La4SiO8 [Pnma]; r2SCAN meta-GGA; density of states effective mass for electrons: 7.8 m_0; effective conduction band density of states (300 K): 5.5e+20 cm⁻³; energy offset of the second conduction band from the first: 0.00 eV; mh*: 2.9 m_0; mdh*: 7.0 m_0; valence-band effective DOS at 300 K: 4.6e+20 cm⁻³
Fe2MnAl [P4mm]; r2SCAN meta-GGA; absolute value of eQV_zz/h at the aluminum nucleus: 2.89 MHz; Al NQR frequency ν_NQR (highest line): 0.868 MHz
LiAgSb2Se4 [P2/m]; r2SCAN meta-GGA; electron mass parallel to the b-axis: 0.14 m_0; conduction-band effective mass along c: 0.15 m_0; electron effective mass perpendicular to the bc plane: 0.40 m_0
CaHf2Ir3 [P4/mmm]; r2SCAN meta-GGA; resistivity × MFP, worst axis: 22.1 ×10⁻¹⁶ Ω m²; degree of transport spin polarisation: 10 %
Zn5In [C2/m]; r2SCAN meta-GGA; real part of the dielectric function at 633 nm: -21; Im(ε) at 633 nm: 31
La2YAg6 [P6/mmm]; r2SCAN meta-GGA; Fermi-level DOS projected onto La 5d orbitals (per eV per La atom): 1.48; Fermi-level DOS projected onto La 4f orbitals (per eV per La atom): 0.17; Fermi-level DOS projected onto Y 4d orbitals (per eV per Y atom): 1.20; Fermi-level DOS projected onto Ag 4d orbitals (per eV per Ag atom): 0.044
SrYGa3O7 [Cmm2]; HSE06 hybrid DFT; calculated band gap Eg: 4.99 eV
LaMgInTe3 [Cmcm]; r2SCAN+rVV10; effective mass of electrons: 0.67 m_0